[r²SCAN] RuCo2Ni2Si10 [R3m]: computed band gap = 0.00 eV
[HSE06@PBE] CO2 [C2]: computed band gap = 10.05 eV
[PBEsol] Sc2CuGeN4 [P-6m2], on the lattice of Sc2CuSiN4: mean distance to the nearest neighbour = 1.976 Å, mean distance from the Ge site to its 5 nearest neighbours = 1.966 Å
[HSE06@PBE] K2PO3F [Pnma]: computed smallest direct gap = 6.470 eV